Calculated properties

formula & space group & method & remark & energy of mixing from BaZnO2 and SrZnO2 in the Cmcm structure [meV/atom] \\
\hline
BaSrZn2O4 & Amm2 & DFT-HSE06 & doubtful: the cell and its end members may not have kept one structure & 9.736 \\